crystal & system & method & remark & result \\
\hline
cyclo[C(C)CHCHCHCH] adsorbed on Ir(211) & - & rev-vdW-DF2 & - & q$_{ads}$ (Bader) -0.39 e; adsorption-induced work function change at a coverage of one adsorbate per 1.09 nm² -0.86 eV; top harmonic vibrational frequency of the adsorbed species 3121 1/cm \\
F$_2$ on bare low-quartz SiO$_2$(0001) with siloxane bridges & intact molecule, surface coverage 0.70 nm^-2 & r²SCAN+rVV10 & - & adsorbate net charge from Bader analysis -0.01 e; ΔE$_{vac}$ on adsorption 0.02 eV \\
SiH3(NMe2) adsorbed on amorphous Si3N4 with 4.3 NH2 and 4.3 NH per nm² & intact molecule, surface coverage 0.86 nm^-2 & r²SCAN+rVV10 & one small patch, and a learned potential made the glass; the surface is metastable, as it has a lower form & adsorbate net charge from Bader analysis -0.02 e; ΔE$_{vac}$ on adsorption 0.15 eV \\
MoO$_2$Cl$_2$ on the Si$_{0.5}$Ge$_{0.5}$(100) surface bearing OH on Si and H on Ge of every dimer in the alternate-side configuration & intact molecule, surface coverage 0.82 nm^-2 & r²SCAN+rVV10 & one random arrangement of the alloy; at best metastable, as a reacted form is lower in r2SCAN+rVV10 & adsorbate net charge from Bader analysis -0.07 e; ΔE$_{vac}$ on adsorption 0.58 eV \\
Mo(NMe2)4 adsorbed on amorphous Al2O3 with 7.2 OH per nm² & coverage 0.90 per nm², intact & r²SCAN+rVV10 & one small patch, and a learned potential made the glass; the surface is metastable, as it has a lower form; at best metastable, as a reacted form is lower in r2SCAN+rVV10 & adsorbate net charge from Bader analysis 0.02 e; ΔE$_{vac}$ on adsorption -1.06 eV \\
cyclic CCCH$_2$CH$_2$CHCHCH$_2$CH adsorbed on the Ru(0001) surface & - & rev-vdW-DF2 & - & q$_{ads}$ (Bader) -0.94 e; adsorption-induced work function change at a coverage of one adsorbate per 1.02 nm² -0.98 eV; top harmonic vibrational frequency of the adsorbed species 3007 1/cm \\
DMA on clean Mo(110) & intact molecule, surface coverage 0.89 nm^-2 & r²SCAN+rVV10 & - & adsorbate net charge from Bader analysis 0.01 e; ΔΦ -0.90 eV \\
N$_2$H$_4$/hydroxylated m-HfO$_2$($\bar{1}$11), OH density 2.3 nm⁻² terminal and 2.3 nm⁻² bridging & intact molecule, surface coverage 0.76 nm^-2 & r²SCAN+rVV10 & - & adsorbate net charge from Bader analysis 0.08 e; ΔE$_{vac}$ on adsorption -0.52 eV \\
CHC(C)O adsorbed on Rh(211) precovered with 16.9 O per nm² & 1.07 nm² cell & rev-vdW-DF2 & the surface itself rearranges; the layer rearranges into a higher form than its reference, and a lower one may exist; an adsorbed state may be short-lived; the layer has a lower arrangement that the search missed; may include a further rebuilding of the surface; the layer is metastable & q$_{ads}$ (Bader) -0.54 e; Δφ on adsorption -0.19 eV; top harmonic vibrational frequency of the adsorbed species 3000 1/cm \\
MeSH adsorbed on Co(0001), with a full layer of H in fcc hollows & intact molecule, surface coverage 1.19 nm^-2 & r²SCAN+rVV10 & - & adsorbate net charge from Bader analysis 0.04 e; ΔΦ -0.31 eV; absolute Hirshfeld spin moment of the adsorbate 0.02 μ_B \\
trisilylamine adsorbed on W(110), with half a layer of O in threefold hollows (2×1) & intact molecule, surface coverage 0.88 nm^-2 & r²SCAN+rVV10 & at best metastable, as a reacted form is lower in r2SCAN+rVV10 & adsorbate net charge from Bader analysis 0.10 e; ΔΦ -0.85 eV \\
H2S adsorbed on bare Ni(111) & coverage 1.20 per nm², intact & r²SCAN+rVV10 & at best metastable, as a reacted form is lower in r2SCAN+rVV10 & adsorbate net charge from Bader analysis -0.04 e; ΔΦ -0.90 eV; absolute Hirshfeld spin moment of the adsorbate 0.03 μ_B \\
ZrCl4 adsorbed on a free sheet of graphene & coverage 0.77 per nm², intact & r²SCAN+rVV10 & - & adsorbate net charge from Bader analysis -0.01 e; ΔΦ 0.10 eV \\
GaMe adsorbed on bare Cu(111) & intact molecule, surface coverage 1.14 nm^-2 & r²SCAN+rVV10 & - & adsorbate net charge from Bader analysis 0.35 e; ΔΦ -0.55 eV \\
Ta(NH)F adsorbed on N-terminated ε-TaN(10-11) & - & rev-vdW-DF2 & - & q$_{ads}$ (Bader) -0.27 e; adsorption-induced work function change at a coverage of one adsorbate per 1.12 nm² 0.22 eV; top harmonic vibrational frequency of the adsorbed species 3332 1/cm \\
CH$_3$CH$_2$CH$_2$CH on Si-terminated Mo$_3$Si(110) & - & rev-vdW-DF2 & - & q$_{ads}$ (Bader) -0.91 e; adsorption-induced work function change at a coverage of one adsorbate per 1.35 nm² -0.10 eV; top harmonic vibrational frequency of the adsorbed species 3004 1/cm \\
HNMe2 adsorbed on Ge(100)-(2×1), with one OH and one H on each dimer, and every OH on the same side of the row & intact molecule, surface coverage 0.78 nm^-2 & r²SCAN+rVV10 & - & adsorbate net charge from Bader analysis 0.07 e; ΔE$_{vac}$ on adsorption -0.32 eV \\
CCC bound to the Si-terminated (210) face of TiSi (unit cell with b < c < a) & - & rev-vdW-DF2 & - & q$_{ads}$ (Bader) -2.32 e; adsorption-induced work function change at a coverage of one adsorbate per 0.97 nm² 0.17 eV; top harmonic vibrational frequency of the adsorbed species 1569 1/cm \\
SiH3(NMe2) adsorbed on hydroxylated β-Ga2O3(010), with 5.8 terminal OH and 5.8 bridging OH per nm² & intact molecule, surface coverage 0.73 nm^-2 & r²SCAN+rVV10 & - & adsorbate net charge from Bader analysis 0.07 e; ΔE$_{vac}$ on adsorption -0.37 eV \\
O2 adsorbed on bare rutile TiO2(110) & coverage 0.87 per nm², intact & r²SCAN+rVV10 & - & adsorbate net charge from Bader analysis 0.00 e; ΔE$_{vac}$ on adsorption -0.19 eV; absolute Hirshfeld spin moment of the adsorbate 1.95 μ_B \\
atomic Si adsorbed on Si-terminated tetragonal MoSi2(112) precovered with 4.8 Si per nm² & 1.24 nm² cell & rev-vdW-DF2 & an adsorbed state may be short-lived & q$_{ads}$ (Bader) -0.01 e; Δφ on adsorption -0.02 eV; top harmonic vibrational frequency of the adsorbed species 257 1/cm \\
iPrOH adsorbed on hydroxylated monoclinic ZrO2(-111), with 4.5 bridging OH per nm² & intact molecule, surface coverage 0.75 nm^-2 & r²SCAN+rVV10 & a bond of the surface opens & adsorbate net charge from Bader analysis 0.00 e; ΔE$_{vac}$ on adsorption -0.26 eV \\
octafluorocyclobutane adsorbed on Si(100)-(2×1), with one H on each dimer atom & intact molecule, surface coverage 0.85 nm^-2 & r²SCAN+rVV10 & - & adsorbate net charge from Bader analysis -0.05 e; ΔE$_{vac}$ on adsorption 0.01 eV \\
Al(EtCp)(CH3) adsorbed on Al/Ir-terminated IrAl(110) & - & rev-vdW-DF2 & - & q$_{ads}$ (Bader) 0.31 e; adsorption-induced work function change at a coverage of one adsorbate per 1.02 nm² -0.98 eV; top harmonic vibrational frequency of the adsorbed species 3058 1/cm \\
CH$_2$NCH$_2$ adsorbate on PtSi(011) with Si termination, indexed with axes b < a < c & - & rev-vdW-DF2 & - & q$_{ads}$ (Bader) -0.79 e; adsorption-induced work function change at a coverage of one adsorbate per 1.58 nm² -0.83 eV; top harmonic vibrational frequency of the adsorbed species 3136 1/cm \\
adsorbed AlCl3 on bare amorphous InGaZnO4 & adsorbed as the whole molecule, 0.86 per square nanometre & r²SCAN+rVV10 & one small patch, and a learned potential made the glass & adsorbate net charge from Bader analysis 0.27 e; ΔE$_{vac}$ on adsorption 0.37 eV \\
Al(CH$_2$CHCH$_2$)(N(CH$_3$)$_2$) adsorbed on Al/Rh-terminated RhAl(110) & - & rev-vdW-DF2 & - & q$_{ads}$ (Bader) 0.50 e; adsorption-induced work function change at a coverage of one adsorbate per 1.01 nm² -1.14 eV; top harmonic vibrational frequency of the adsorbed species 3081 1/cm \\
NiCp adsorbed on Al/Ni-terminated NiAl(110) precovered with 2.4 Ni(Cp) per nm² & 1.64 nm² cell & rev-vdW-DF2 & - & q$_{ads}$ (Bader) -0.69 e; Δφ on adsorption 0.00 eV; top harmonic vibrational frequency of the adsorbed species 3248 1/cm \\